Formula	Space group	Theory	HSE06+SOC band gap of the bands used (negative for band overlap) [eV]
Cd4ZnS5	R3m	r2SCAN's bands fitted to HSE06's (with spin-orbit coupling)	2.22